At the PBE level, a sheet of SbVC2 (+2.4% biaxial strain in its plane) (remark: without LO-TO splitting) shows a highest phonon wavenumber at q = 0 (without LO–TO splitting) of 704 cm-1.